We ran HISS on Sn₄ZnTe₅ (I4) and found that its density of states within about 0.2 eV of the Fermi level is 0.065 states/eV per atom. When Y₂ZnPt₃ (R3̄m) (on the lattice of Y2ZnNi3) is calculated with HSE, the density of states within about 0.2 eV of the Fermi level is 0.351 states/eV per atom. When TaNiSi (C2/m) is calculated with r²SCAN, the density of states within about 0.2 eV of the Fermi level is 0.438 states/eV per atom, the Drude plasma energy (mean over directions) is 3.735 eV and the resistivity times mean free path, ρλ (mean over directions) is 15.12 10⁻¹⁶ Ω m². When W₂C (Pnnm) is calculated with GGA-PBEsol, the density of states within about 0.2 eV of the Fermi level is 0.501 states/eV per atom, the Drude plasma energy (mean over directions) is 6.340 eV and the resistivity times mean free path, ρλ (mean over directions) is 7.915 10⁻¹⁶ Ω m². When Z-phase NbCrN (+2% uniaxial strain along [001], other dimensions held) is calculated with HSE, the density of states within about 0.2 eV of the Fermi level is 0.297 states/eV per atom, the energy relative to the unstrained cell is 6.772 meV/atom and the uniaxial stress, positive in tension is 9.471 GPa. We ran optB88-vdW on Ta₂ZrWC₃ (R3m) (on the lattice of Ta2NbWC3) and found that its density of states within about 0.2 eV of the Fermi level is 0.441 states/eV per atom. We ran PBEsol+SOC on YAl2S3 (P-3m1) and found that its density of states within about 0.2 eV of the Fermi level is 0.363 states/eV per atom. We ran GGA-PBEsol on TaVGe₂Si₂ (C2/m) and found that its density of states within about 0.2 eV of the Fermi level is 0.344 states/eV per atom, its shear modulus (Hill average) is 132.8 GPa, its Young's modulus (Hill average) is 316.0 GPa, its Drude plasma energy (mean over directions) is 4.970 eV, its resistivity times mean free path, ρλ (mean over directions) is 13.03 10⁻¹⁶ Ω m² and its Poisson's ratio (Hill average) is 0.189.